Q: What does r2SCAN give for CuN2Sb (space group I-42d)?
A: The density is 6.642 g/cm³, the nearest-neighbor distance averaged over all atoms is 2.043 angstrom, the lattice constant a is 4.749 angstrom, the unit cell dimension c is 9.458 angstrom and the avg. NN distance at the Sb site (4 neighbors) is 2.033 angstrom.

Task: estimate the HSE06+D3 result for H6SeSBr2 (space group R3m) (+1% biaxial strain in the (0001) plane, other dimensions held).
Answer: average electron effective mass 0.34 m_e

Task: estimate the TM result for Cs4CrSiBr12 (space group R-3m) (remark: doubtful: it includes the strain energy of another functional's geometry).
Answer: formation enthalpy -1.45 eV atom⁻¹

Task: estimate the SevenNet-l3i5 (machine-learned potential) result for Ag11Mn3 (space group C2/m) (remark: without LO-TO splitting).
Answer: highest optical phonon frequency at Γ 163 cm-1

Q: What does PBEsol give for Ca2MoO6Sc (space group C2/m) (remark: doubtful)?
A: The near-EF spin polarization is 13.76 % and the maximum site-projected spin moment is 0.175 μ_B.

Q: What does HSE06 give for AsNb2P7Ta2 (space group P1) (remark: doubtful: it includes the strain energy of another functional's geometry)?
A: The formation enthalpy is -0.79 eV atom⁻¹.

Q: What does PBEsol give for AgBi2Pd9 (space group P4/mmm)?
A: The lowest ω_opt(Γ) (< 0 if imaginary) is 53.88 cm-1.

Task: estimate the BEEF-vdW result for V5InC2 (space group Immm) (remark: doubtful: it includes the strain energy of another functional's geometry).
Answer: formation enthalpy -0.25 eV atom⁻¹

Q: What does r²SCAN-L give for BaFLiSe (space group P4/nmm)?
A: The formation enthalpy is -2.64 eV atom⁻¹.

Task: estimate the HSE06 result for CoFe13Ir2 (space group P4/mmm).
Answer: formation enthalpy -0.20 eV atom⁻¹

Task: estimate the HSE03 result for Ge2IrNi4Pd (space group P-4m2).
Answer: N(E) within ~0.2 eV of EF 0.667 states/eV per atom

Q: What does HSE06 give for CaCl6CsSb (space group P312)?
A: The calculated minimum direct band gap is 4.461 eV and the median energy of optical transitions is 9.135 eV.

Task: estimate the r2SCAN result for Cu4PdSr (space group P-6m2) ((0001) plane strained biaxially by +1.5%).
Answer: elastic strain energy 2.817 meV/atom and mean in-plane normal stress in the tension-positive convention 1.974 GPa

Q: What does MACE-MPA-0 (machine-learned potential) give for Al7NP6 (space group R3m)?
A: The C44 is 37.36 GPa, the Hill-averaged Poisson ratio is 0.334, the empirically predicted hardness HV is 5.526 GPa, the polycrystalline longitudinal sound velocity is 7.836 km s⁻¹, the aggregate shear-wave velocity VS is 3.909 km s⁻¹ and the Debye temperature from elastic constants is 487.2 K.

Q: What does HSE06 give for YFeIrSi2 (space group I-4m2)?
A: The volume is 15.5 Å^3/atom.

Task: estimate the rVV10 result for Mn5In2Al (space group I4/mmm).
Answer: C13 95.13 GPa, C33 154.3 GPa, C44 84.33 GPa, maximum site-projected spin moment 2.393 μ_B, spin-orbit-induced magnetic anisotropy energy (positive for an easy axis) 0.082 meV/atom and magnetocrystalline anisotropy constant K (K > 0 for an easy axis) 0.895 MJ/m³